Calculated properties

- monoclinic HfO2, Sn incorporated on the Hf sublattice complexed with the H interstitial, total magnetic moment 0 μB for q = -1 and 1 μB for q = -2, metastable configuration at q = -2: HSE (remark: one charge is never the lowest (negative U); the pair isn't bound at some charges; such values missed their lab check) lattice relaxation energy in charge state -1, starting from the relaxed structure of charge state -2 1.33 eV, S (q = -1, from the q = -2 geometry) 25, effective phonon energy ħΩ in charge state -1, along the -1/-2 configuration coordinate 48 meV, effective phonon energy ħΩ in charge state -2, along the -1/-2 configuration coordinate 40 meV
- Ga-Zn-O in the amorphous phase (Ga:Zn at. ratio 1:2), Ga atom (with a share of the trapped electrons; neighbours O at 1.90, 1.91 and 1.94 Å; nearest metal Zn at 2.44 Å; 2.34 Å from the defect) at interstitial H (charge -1; as a hydroxyl; nearest metals Ga at 2.3 Å, Ga at 2.5 Å, Ga at 2.5 Å, Zn at 3.0 Å and Zn at 3.5 Å): HSE06 ΔSCF on r2SCAN geometries (remark: not checked against measurements; a learned potential made the glass; metals trap two of the electrons, and in HSE06 such forms are almost never as stable as charge +1; without the cell's charged background, about 0.2 eV higher per unit of positive charge) Ga 2p core-level binding energy shift relative to the Ga average in the defect-free film -0.85 eV
- the reaction (CH3)3CNH2* → CH3C(CH2)(CH3)NH2* + H* on Ir(111) precovered with 1.9 (EtCp) per nm², 1.61 nm² cell: r2SCAN+rVV10//rev-vdW-DF2 (remark: the same calculation in rev-vdW-DF2 missed its lab check on clean surfaces' barriers) activation barrier relative to the adsorbed reactant 0.85 eV
- Al vacancy near the Si3N4/polar-Al0.25Ga0.75N interfaces, 3.9 Å into Al0.25Ga0.75N from interface 2, N-face Al0.25Ga0.75N (000-1) / Si3N4, 4-fold N coordination: HSE (remark: one site in one model; the defect moves or rebonds away from this site; this method missed its lab check) energy of the +3/+1 transition level relative to the valence-band edge of Al0.25Ga0.75N 1.03 eV, E_CBM(Al0.25Ga0.75N) − ε(+3/+1) 2.69 eV, trap energy ET − EV for the +3/+1 transition, with respect to the a-Si3N4 valence band 0.60 eV, Ec − E(+3/+1), amorphous Si3N4 3.84 eV
- cubic O3Sc2 (Ia-3), Al incorporated on the Sc sublattice, Sc site, CN = 6 (O), d_avg = 2.12 Å, M = 0 μB (q = 0), 1 μB (q = -1): HSE (remark: from an extrapolated curve; such barriers missed their lab check, and real ones can be far lower) classical barrier for electron capture at charge state 0 (configuration-coordinate diagram) 0.24 eV, ΔEb for e⁻ capture (Marcus), initial charge state 0 0.25 eV
- As2Se3 glass, reaction As-Se + H2 → As-H + H-Se of one molecule with one As-Se bond, for one 2.44 Å As–Se bond chosen for its low-energy transition state, attacked As coordinated by 3 Se, leaving Se by 2 As, As–Se–As angle 84°: r2SCAN+rVV10 (remark: a learned potential made the glass) ΔZPE of the pre-reaction complex (vs. free molecule + bare glass) 0.09 eV, ZPE correction to the reaction energy (from the gas-phase molecule and pristine glass) 0.13 eV
- bare Ge(001)-2×1 surface, reaction GeH3C4H9(g) → GeH2C4H9* + H* (dissociative adsorption) at neighbouring atoms of two dimers in one row (bare Ge and bare Ge), 2.56 nm² simulation cell: transition-state theory on r2SCAN+rVV10 (remark: this method missed its lab check on barriers; a state with two lone dangling bonds may have a lower, spin-polarized form) log10 of the rate constant in s⁻¹ from the adsorbed state at 300 °C 7.5, log10 of the rate constant in s⁻¹ from the adsorbed state at 400 °C 8.2, log10 of the rate constant in s⁻¹ from the adsorbed state at 500 °C 8.7
- reaction Rh(C2H4)2(acac)* → Rh(CH3C(O)CHC(CH2)O)(C2H4)2* + H* on Rh(111) precovered with 15.9 Si per nm², 1.57 nm² cell, acac: acetylacetonate: rev-vdW-DF2 (remark: this method puts whole depositions too far uphill) reaction energy at infinite separation of the adsorbed species -0.93 eV